LaFeAl4 in Pmma was studied in HISS, where its mean density of states in a window of roughly ±0.4 eV centred on EF equals 0.396 states/eV per atom. ordered Sn₀.₅Si₀.₄Ge₀.₁ in Cm, no. 8 was studied in HSE06 (remark: doubtful), where its computed E_gap equals 0.21 eV. Within r²SCAN, the Cl_S defect in a sheet of YSI (sublattice concentration 1/12) (remark: doubtful) is found to have a WF of 3.82 eV. Within r2SCAN+SOC, the (101) face of BaAlGeF in P4/nmm, no. 129 (3.9 Å thick layer) is found to have a conduction band minimum below the vacuum level of 2.36 eV. The neutral V_Hf defect (11-fold site) in Hf₆SiBi₂ in P31m, no. 157 (supercell size: 27 atoms, reference: pure elements) was studied in PBEsol, where its formation enthalpy equals 1.51 eV. Within r²SCAN, Mn3CrPt12 in Im-3m is found to have an average volume per atom of 14.9 Å3/atom. Within r²SCAN, CdHg₂STe₂ in Cm, no. 8 is found to have a lattice parameter a of 7.736 Å, a b-axis lattice constant of 13.45 Å and a length of lattice vector c of 7.345 Å. A sheet of Ge2SSe in Pmc21 (2 layers) was studied in rev-vdW-DF2, where its direction-averaged hole mass mh (harmonic mean) equals 0.444 m₀. A sheet of Mo2SSe3 was studied in HISS+SOC (remark: doubtful), where its ionization energy equals 6.13 eV. The (0001) face of Cr₃C₂ in R3̄c, no. 167 (6.8 Å thick layer) was studied in PBEsol, where its ionization energy equals 5.89 eV. The (110) face of MnFe₂Ge in F4̄3m, no. 216 (7.9 Å thick layer) was studied in LDA (remark: doubtful: it includes the strain energy of another functional's geometry), where its γ_surf equals 2.55 J m⁻². La substituting for Sc in 2H-ScCuO2 in P63/mmc (1 in 8) was studied in HSE06, where its lattice parameter a equals 3.312 Å, its length of lattice vector c equals 11.38 Å, its ⟨d⟩ from the doped site to its 6 NNs equals 2.342 Å and its change in cell volume per atom equals 4.954 %.